Calculated properties

formula & system & theory & remark & result \\
\hline
reaction TiCpCl3* → Ti(cyclo[CCHCHCHCH])Cl3* + H* on Al-terminated Al3Ti(110) precovered with 8.6 Cl per nm² & surface cell area 1.4 nm² & RPBE//rev-vdW-DF2 & the surface itself rearranges; an adsorbed state may be short-lived; the layer rearranges into a higher form than its reference, and a lower one may exist; may include a further rebuilding of the surface; the layer is metastable; the reactant is unbound in this method, so this means little & Ea from the adsorbed reactant 3.06 eV \\
splitting of surface-bound CH3CH2I into surface-bound CH3CHI and one hydrogen adatom on iridium (111) precovered with methylcyclopentadienyl at an areal density of 1.9 nm⁻² & surface cell area 1.61 nm² & r2SCAN+rVV10//rev-vdW-DF2 & the same calculation in rev-vdW-DF2 missed its lab check on clean surfaces' barriers; the barrier may be too high, as the path starts above the reactants' lowest state & Ea from the adsorbed reactant 1.00 eV; reverse barrier height, Eb,rev, from products at infinite separation on the surface 1.34 eV \\
the reaction Ru(CH3)Cp(CO)2* → Ru(CH3)(CO)2* + (Cp)* on Ru(0001) precovered with 6.3 CH3 per nm² & 1.59 nm² cell & rev-vdW-DF2 & this method missed its lab check on clean surfaces' barriers; the layer rearranges into a higher form than its reference, and a lower one may exist; the search may have missed a lower arrangement of the layer; a lower path may have been missed; only an estimate, as no saddle converged & Ea from the adsorbed reactant 1.97 eV; ETS − E(gas-phase reactant) 0.75 eV \\
reaction Mo(CH2CHCH2)Cp(CO)2* → MoCp(CO)2* + CH2CHCH2* on Mo(321) & - & rev-vdW-DF2 & this method missed its lab check; an adsorbate's ring lies on the surface, and has nearly left its metal; DFT didn't follow the whole path & Ea from the adsorbed reactant 0.64 eV \\
the reaction Al(CH3)3* → Al(CH3)2* + CH3* on Al/Rh-terminated RhAl(110) precovered with 11.9 F per nm² & 1.01 nm² cell & rev-vdW-DF2 & this method missed its lab check on clean surfaces' barriers; the surface itself rearranges; the layer rearranges into a lower form than its reference; an adsorbed state may be short-lived; it may split as it lands; the layer has a lower arrangement that the search missed; the saddle has no imaginary mode on a rigid slab; counts from the reactant's rearranged layer; may include a further rebuilding of the surface & Ea from the adsorbed reactant 0.05 eV \\
formation of adsorbed atomic Al and adsorbed N(CH3)3 from Al(N(CH3)3)* on Pt(111) & - & r2SCAN+rVV10//rev-vdW-DF2 & the same calculation in rev-vdW-DF2 missed its lab check & Ea from the adsorbed reactant 1.64 eV \\
the reaction ScCp2Cl* → ScCpCl* + (Cp)* on Al/Sc-terminated Al3Sc(111) precovered with 10.3 Sc per nm² & 2.03 nm² cell & r2SCAN+rVV10//rev-vdW-DF2 & the same calculation in rev-vdW-DF2 missed its lab check on clean surfaces' barriers; the program warned about an electronic state; an adsorbed state may be short-lived; it may split as it lands; may include the slab's own magnetism; DFT didn't follow the whole path & Ea from the adsorbed reactant 0.45 eV \\
SiF3I* → SiF2I* + F* on Co/Si-terminated CoSi2(110) & - & r2SCAN+rVV10//rev-vdW-DF2 & the same calculation in rev-vdW-DF2 missed its lab check; the path may rise further; only an estimate, as no saddle converged & Ea from the adsorbed reactant 0.27 eV; ETS − E(gas-phase reactant) -0.30 eV \\
H2O* → OH* + H* step on rhodium(111) carrying 2.5 preadsorbed N,N'-dimethylacetamidinate (Me-amd) ligands per nm² & 1.57 nm² cell, Me-amd: N,N'-dimethylacetamidinate & rev-vdW-DF2 & this method missed its lab check on clean surfaces' barriers & Ea from the adsorbed reactant 0.86 eV; reverse barrier height, Eb,rev, from products at infinite separation on the surface 0.85 eV \\
the reaction CH3NH* → CH3* + NH* on Al/Cu-terminated η2-CuAl(001) (axes b < c < a) & - & optB88-vdW//rev-vdW-DF2 & the same calculation in rev-vdW-DF2 missed its lab check & Ea from the adsorbed reactant 2.19 eV \\
Si2Cl6* → SiCl2SiCl3* + Cl* step on Si-terminated C54-TiSi2(111) at an Cl precoverage of 8.8 nm⁻² & surface cell area 1.36 nm² & r2SCAN+rVV10//rev-vdW-DF2 & the same calculation in rev-vdW-DF2 missed its lab check on clean surfaces' barriers; the surface itself rearranges; the layer rearranges into a lower form than its reference; the layer has a lower arrangement that the search missed; counts from the reactant's rearranged layer; the search may have missed a lower arrangement of the layer; may include a further rebuilding of the surface & Ea from the adsorbed reactant 2.17 eV \\
H loss from Ta(CH3)3Cl2* to give Ta(CH2)(CH3)2Cl2* and H* on the Al-terminated (110) facet of Al3Ta already carrying 17.9 Ta adatoms per nm² & surface cell area 1.4 nm² & RPBE//rev-vdW-DF2 & it may split as it lands & Ea from the adsorbed reactant 0.24 eV \\
Si3H8* dissociation to SiH3SiH2SiH2* + H* on the (112) face of Si-terminated tetragonal WSi2 carrying 4.0 N(CH3)2 per nm² & surface cell area 1.24 nm² & optB88-vdW//rev-vdW-DF2 & the same calculation in rev-vdW-DF2 missed its lab check on clean surfaces' barriers & Ea from the adsorbed reactant 0.81 eV; reverse barrier height, Eb,rev, from products at infinite separation on the surface 1.40 eV; ETS − E(gas-phase reactant) 0.21 eV; transition-state destabilization relative to the clean surface, both energies referenced to the gas (positive = less stable) 0.49 eV \\
reaction Rh(PF3)* → Rh* + PF3* on Si-terminated MnP-type RhSi(011) (axes b < a < c) precovered with 15.2 Si per nm² & surface cell area 1.58 nm² & optB88-vdW//rev-vdW-DF2 & the same calculation in rev-vdW-DF2 missed its lab check on clean surfaces' barriers; the surface itself rearranges; only an estimate, as no saddle converged & Ea from the adsorbed reactant 1.55 eV; reverse barrier height, Eb,rev, from products at infinite separation on the surface 0.13 eV \\
Al(C2H5)Cl(ads) → Al(C2H5)(ads) + Cl(ads) on Al-terminated Ni2Al3(10-11) & - & rev-vdW-DF2 & this method missed its lab check & Ea from the adsorbed reactant 0.03 eV \\
breakup of surface-bound NH2 into an adsorbed NH fragment and one hydrogen adatom on the scandium/silicon-terminated (010) face of ScSi (c the shortest axis, b the longest) & - & RPBE//rev-vdW-DF2 & - & Ea from the adsorbed reactant 2.02 eV \\